DFT results

Formula	Symmetry	Functional	Remark	Formation energy per atom [eV per atom]	measured
In4Sb3As	P-43m	PBEsol	doubtful: it includes the strain energy of another functional's geometry	-0.1	-
InBNSb	P3m1, No. 156	rev-vdW-DF2	-	0.6	-
In4Sb2STe8	C2/m, No. 12	LDA	doubtful: it includes the strain energy of another functional's geometry	-0.2	-
KLaHf2O6	P4/mmm, No. 123	PW91	-	-3.4	-
NiTi	R-3m	r²SCAN	doubtful: it relaxed to a cell whose proportions differ from the given one's by over 8%	-0.1	NiTi (phase not stated): formation enthalpy -16.05 kcal/mol (298 K)
MgSnO2	P4/nmm, No. 129	PBE	doubtful: it includes the strain energy of another functional's geometry	-1.6	-
ordered AlP0.75As0.25	R3m, No. 160	PET-OMAD-S (machine-learned potential)	-	-0.5	-
ordered In0.5Ga0.5Te	P-6m2, No. 187	PBE+D3(BJ)	-	-0.3	-